compound & case & method & remark & energy of the transition state relative to the gas-phase reactant [eV] \\
\hline
the reaction HCHO* → HCO* + H* on Ru(0001) precovered with 3.1 Me-amd per nm² & 1.59 nm² cell, Me-amd: N,N'-dimethylacetamidinate & rev-vdW-DF2 & this method missed its lab check on clean surfaces' barriers; any barrier to entering the layer is left out & -1.13 \\
reaction Mo((CH3)3CN)2Cl2* → Mo((CH3)3CN)Cl2* + (CH3)3CN* on Mo(110) precovered with 24.0 B per nm² & 1.75 nm² cell & rev-vdW-DF2 & this method missed its lab check on clean surfaces' barriers; the barrier may be far too high, as the path may not begin at the reactant's lowest pose; the search may have missed a lower arrangement of the layer & -1.20 \\